ordered MgSe₀.₇₅S₀.₂₅ (Pmn2₁) by r2SCAN+rVV10 => 44 component of the elastic stiffness tensor in Voigt notation 16.3 GPa, 55 component of the elastic stiffness tensor in Voigt notation 16.4 GPa, 66 component of the elastic stiffness tensor in Voigt notation 16.9 GPa
K2MnV4O12 (P21/c) by r2SCAN+U => avg. spin mag. moment per Mn (own + induced) 5 μ_B
Mg8IrBi2 (C2/m) by r2SCAN meta-GGA => ΔHf -0.2 eV per atom
Mn₃Fe₃(PO₄)₄ (P2₁) by HSE06 hybrid DFT => maximum absolute local magnetic moment on Mn (atomic-sphere integration) 4.18 μ_B, maximum absolute local magnetic moment on Fe (atomic-sphere integration) 3.43 μ_B
Na₂Pb₂Ge₂O₇ (P-3) by r2SCAN meta-GGA => E_above_hull 0.0 meV/atom, cohesive energy 4.45 eV per atom, ρ_calc 6.01 g/cm³, formation energy with SOC -1.693 eV per atom
Ag2Se2O7 (P21/c) by r2SCAN meta-GGA => principal EFG component Vzz at the Ag site 3.61 ×10²¹ V/m², asymmetry parameter η of the Ag EFG tensor 0.19, principal EFG component Vzz at the Se site 16.4 ×10²¹ V/m², asymmetry parameter η of the Se EFG tensor 0.04
LaAu₄In₂ (I4/mmm) by r2SCAN meta-GGA (remark: metallic, and in good metals electrons carry most of the heat) => electronic thermal conductivity κe at 300 K estimated using the Wiedemann-Franz law 28 W/m-K, B/G ratio 3.50, longitudinal sound velocity 3.31 km/s, transverse sound velocity 1.50 km/s, vm 1.70 km/s, θD 183 K, κL,min 0.46 W/m-K
SrCrSn(PO₄)₃ (R-3) by r2SCAN+U => B/G ratio 1.08, longitudinal sound velocity 5.85 km/s, transverse sound velocity 3.77 km/s, vm 4.14 km/s, θD 526 K, κL,min 1.4 W/m-K